Calculated properties

PBEsol on HSE06 geometries predicts that Ta incorporated on the Ti sublattice in rutile (TiO2) (charge 0, spin 1/2, about C2v symmetry, nucleus: Ti with 6 O at 2.00 to 2.03 Å, with the most spin) (remark: hardly checked against measurements for such a metal; the defect's images may have set the spin's place; much of the isotropic part may be the PAW potential's error; the orbital term is left out, and may be large) has an isotropic ⁴⁷Ti hyperfine coupling a of 11.7 MHz. HSE predicts that F on O's site next to Ti on Hf's site in HfO2 (Pca21) (charge +2, spin 1/2, on the O site with 3 Hf at a mean 2.10 Å, about C1 symmetry, nucleus: Ti with 6 O at 1.88 to 2.10 Å and 1 F at 2.47 Å, part of the defect, 2.1 Å from the atom with the most spin) (remark: transition-metal guests' couplings missed their lab check; much of the isotropic part may be the PAW potential's error; the electron may be partly the host's own; the orbital term is left out, and may be large) has an isotropic ⁴⁷Ti hyperfine coupling a of 4.53 MHz.